{"compound": "lithium hexafluorophosphate", "space_group": "R-3", "method": "r²SCAN+rVV10", "formation enthalpy [eV per atom]": -2.96}
{"compound": "magnesium sulfide MgS₂", "space_group": "Pnma", "method": "DFT (r2SCAN)", "formation enthalpy [eV per atom]": -1.03}
{"compound": "LiAcSbH", "space_group": "P3m1", "method": "DFT (r2SCAN)", "formation enthalpy [eV per atom]": -1.07}
{"compound": "Pt4SiH2", "space_group": "P4/mmm", "method": "DFT (r2SCAN)", "formation enthalpy [eV per atom]": -0.32}